| Crystal | Symmetry | Method | Result |
|---|---|---|---|
| SrAu4Sn | C2/m | r2SCAN meta-GGA | average net Bader charge per Sr atom 1.49 e; average net Bader charge per Au atom -0.51 e; average net Bader charge per Sn atom 0.54 e |
| Mn<sub>3</sub>SnO<sub>8</sub> (manganese tin oxide) | #3 | r2SCAN+U | m*<sub>DOS</sub> (electrons) 1.8 m0; electron effective density of states (Nc) at 300 K 5.9e+19 cm^-3; separation between the lowest conduction band and the next one of the same spin 0.63 eV; effective mass of holes 3.9 m0; m<sub>h</sub>* (DOS) 5.7 m0; effective density of states in the valence band at 300 K 3.4e+20 cm^-3 |
| V-W-Mo compound VWMo<sub>2</sub> | #225 | r2SCAN meta-GGA | real part of the dielectric function at 633 nm -1.1; imaginary permittivity ε″ at 633 nm 26 |
| ScMg | P4/nmm | r2SCAN meta-GGA | magnitude of the Mg quadrupole coupling constant 0.592 MHz; highest-frequency Mg NQR line 0.178 MHz |